Computed values

1. BaAc2Te3S3 (Pmmn): r2SCAN+rVV10 width of the transparency window above the lowest plasmon 0.34 eV, hyperbolic bandwidth 2.21 eV, CIE 1976 a,b chroma 56, lightness in CIE L*a*b* colour space 79, a* value -6, b* value 56